DFT results

With r2SCAN+U, we obtain for Zn4MnO5 in P3m1 (absolute temperature 300 K) a cubic forces at classical thermal displacements percent of harmonic of 22 and a four phonon percent of heat carrying phonons scattering of 17.
Calculations on double perovskite Sr2InSbO6 (absolute temperature 300 K) with r2SCAN yield a lattice thermal conductivity of 3.8 W/(m K), an isotopically pure lattice thermal conductivity of 3.8 W/(m K), a lattice thermal conductivity in 100 nm grains of 2.9 W/(m K), a lattice thermal diffusivity of 1.5 mm²/s, an isochoric heat capacity of 2.50 MJ/(m³ K) and a heat capacity weighted anharmonic linewidth percent of frequency of 2.8.